Calculated properties

## hexafluoroacetylacetone (enol) adsorbed on Si(100)-(2×1), with one H on each dimer atom, coverage 0.85 per nm², intact
r2SCAN+rVV10 results
remark: at best metastable, as a reacted form is lower in r2SCAN+rVV10
shortest nonbonded distance from adsorbate O to surface H: 2.67 Å

## Cr(CO)6 on a β-Si3N4(0001) substrate with NH2 and NH areal densities of 6.0 and 6.0 nm⁻², respectively, molecularly adsorbed at 0.67 per nm²
r2SCAN+rVV10 results
shortest nonbonded distance from adsorbate O to surface H: 2.52 Å